Computed values

r2SCAN linear response predicts that Fe3Mn6Se10 (C222, #21) (transition: Curie) has a Curie-Weiss temperature from linear response of -943 K, a spin-wave bandwidth (linear response) of 162 meV and a spin-wave stiffness D from linear response of 321 meV Å². r2SCAN+rVV10 gives Gd3(OH)3S3·H2O (Cm, #8) a formation energy from the elements of -2.0 eV per atom. r2SCAN+rVV10 predicts that BaMn2Sn2 (I4/mmm, #139) has a mean atomic volume of 26 Å³ per atom. HSEsol gives cubic CsK2Sb a computed bandgap of 1.7 eV. In the lab, it shows a band gap of 1.0 eV (cubic, AlCu2Mn type, p-type). PBEsol+DMFT at 600 K predicts that Mn3O4 (I41/amd) (double counting: following, kelvin: 600) has a smaller of the magnetic-ion shares of the valence and conduction band edge states in DMFT, taken as 0 when no gap exists or a wide band sets it of 65 % and a mean persistent Mn moment (DMFT) of 4.2 μB. DFT-PBE gives Cl6Cs2Ti (Fm-3m, #225) a formation energy from the elements of -1.9 eV per atom. Experimentally, it has a formation enthalpy of -1797 kJ/mol. r2SCAN+U gives Al3Fe2Li5O10 (C2/m, #12) a maximum on-site magnetic moment of 3.98 μB, a spontaneous magnetization of 0.00 T and a ferromagnetic stabilization energy relative to the lowest competing magnetic order of -6 meV per magnetic atom. PBE+U predicts that Co2O3Zn (Cc, #9) has a mean atomic volume of 12 Å³ per atom. DFT-PBE predicts that AgMnF4 (P-1) has a density of 4.21 g/cm³, a formation energy with respect to competing phases of 22 meV atom⁻¹ and a cohesion energy of 3.80 eV per atom. DFT-r2SCAN predicts that Al3Mn2Th (P6/mmm, #191) has a maximum on-site magnetic moment of 3.42 μB, a spontaneous magnetization of 0.72 T, a magnitude of the spin polarisation P at the Fermi energy of 47 % and a ferromagnetic stabilization energy relative to the lowest competing magnetic order of 68.4 meV per magnetic atom. r2SCAN+D4 predicts that C2Cl10O2Pt5 (P1, #1) has a formation energy from the elements of -0.6 eV per atom. PBEsol+U+V gives CuF7TiTl (P-1, #2) (element: Cu) an average linear-response Hubbard U of 8.93 eV, an average intersite interaction V with the ligands from linear-response theory of 1.08 eV and a PBEsol+U+V d-orbital weight at the VBM of 2 %. optB86b-vdW predicts that HO2Rh (Pmn21, #31) (spin-unpolarized) has a density of 6.81 g/cm³. DFT-r2SCAN gives O6Os2Sc (C2/m, #12) a density of 8.57 g/cm³, a formation energy with respect to competing phases of 36 meV atom⁻¹ and a cohesion energy of 5.97 eV per atom. r2SCAN+U gives Na2Ca3V2F12 (Cm) a mean atomic volume of 14 Å³ per atom. r2SCAN with spin-orbit coupling gives K2PdBr6 (Fm-3m) a valley splitting at the valence band maximum (r2SCAN) of 0.000 meV.